Hf3C2N, film, in (001) orientation,, about 14 Å thick, with P for the outermost C by GGA-PBEsol -> average nearest-neighbor distance ⟨dNN⟩ 2.242 Å, thickness between the outermost atoms 12.79 Å, distance from a substituted site to the nearest host atom in the film 2.439 Å
Cs2PtH3F3(110) (#42), 9.3 Å film by GGA-PBEsol -> γ_surf 0.15 J/m^2